Simulation summary

## KCd₂InTe₂Se₂ (Fmm2)
MACE-MPA-0 (machine-learned potential) results
remark: doubtful: the cell and its end members may not have kept one structure
energy of mixing from KCd2InSe4 and KCd2InTe4 in the I-42m structure: -5.834 meV/atom